DFT results

- tetragonal SrCu2O2 [I41/amd]: DFT-r2SCAN rms displacement along one axis at 0 K (Sr) 0.043 Å, rms displacement along one axis at 0 K (Cu) 0.050 Å, rms displacement along one axis at 0 K (O) 0.063 Å
- LaNiO2(O2) [P-1]: r2SCAN+U rms displacement along one axis at 0 K (La) 0.034 Å, rms displacement along one axis at 0 K (Ni) 0.039 Å, rms displacement along one axis at 0 K (O) 0.059 Å
- orthorhombic Y2FeO5 [Pnma]: r2SCAN+U rms displacement along one axis at 0 K (Y) 0.036 Å, rms displacement along one axis at 0 K (Fe) 0.037 Å, rms displacement along one axis at 0 K (O) 0.057 Å
- tetragonal Sr3Mn2O6 [I4/mmm]: r2SCAN+U rms displacement along one axis at 0 K (Sr) 0.038 Å, rms displacement along one axis at 0 K (Mn) 0.036 Å, rms displacement along one axis at 0 K (O) 0.059 Å
- BaGa4 [I4/mmm]: DFT-r2SCAN rms displacement along one axis at 0 K (Ba) 0.039 Å, rms displacement along one axis at 0 K (Ga) 0.047 Å
- trigonal NaLiNb2O4 [P-3m1]: DFT-r2SCAN rms displacement along one axis at 0 K (Na) 0.056 Å, rms displacement along one axis at 0 K (Li) 0.089 Å, rms displacement along one axis at 0 K (Nb) 0.028 Å, rms displacement along one axis at 0 K (O) 0.050 Å
- kotoite-type Cd3(BO3)2: DFT-r2SCAN rms displacement along one axis at 0 K (Cd) 0.039 Å, rms displacement along one axis at 0 K (B) 0.053 Å, rms displacement along one axis at 0 K (O) 0.058 Å
- Sc2Zr3Fe2 [C2/m]: DFT-r2SCAN rms displacement along one axis at 0 K (Sc) 0.049 Å, rms displacement along one axis at 0 K (Zr) 0.039 Å, rms displacement along one axis at 0 K (Fe) 0.047 Å
- Tl2ZrS3 [P21/m]: r2SCAN+rVV10 rms displacement along one axis at 0 K (Tl) 0.045 Å, rms displacement along one axis at 0 K (Zr) 0.041 Å, rms displacement along one axis at 0 K (S) 0.054 Å
- monoclinic BaCr4S7 [P21/c]: DFT-r2SCAN rms displacement along one axis at 0 K (Ba) 0.046 Å, rms displacement along one axis at 0 K (Cr) 0.042 Å, rms displacement along one axis at 0 K (S) 0.050 Å
- CsZn4(BO3)3 [P2/c]: DFT-r2SCAN rms displacement along one axis at 0 K (Cs) 0.046 Å, rms displacement along one axis at 0 K (Zn) 0.044 Å, rms displacement along one axis at 0 K (B) 0.055 Å, rms displacement along one axis at 0 K (O) 0.062 Å
- cubic Cu2MnTe2 [F-43m]: DFT-r2SCAN rms displacement along one axis at 0 K (Cu) 0.055 Å, rms displacement along one axis at 0 K (Mn) 0.056 Å, rms displacement along one axis at 0 K (Te) 0.039 Å
- Nb2CAs MAX phase: DFT-r2SCAN rms displacement along one axis at 0 K (Nb) 0.032 Å, rms displacement along one axis at 0 K (C) 0.053 Å, rms displacement along one axis at 0 K (As) 0.035 Å
- tetragonal Ba3CaF8 [I4/mmm]: DFT-r2SCAN rms displacement along one axis at 0 K (Ba) 0.037 Å, rms displacement along one axis at 0 K (Ca) 0.051 Å, rms displacement along one axis at 0 K (F) 0.067 Å
- KBiGeS4 [P21/c]: r2SCAN+rVV10 rms displacement along one axis at 0 K (K) 0.070 Å, rms displacement along one axis at 0 K (Bi) 0.039 Å, rms displacement along one axis at 0 K (Ge) 0.043 Å, rms displacement along one axis at 0 K (S) 0.059 Å
- rhombohedral InGaF6 [R-3]: DFT-r2SCAN rms displacement along one axis at 0 K (In) 0.035 Å, rms displacement along one axis at 0 K (Ga) 0.038 Å, rms displacement along one axis at 0 K (F) 0.063 Å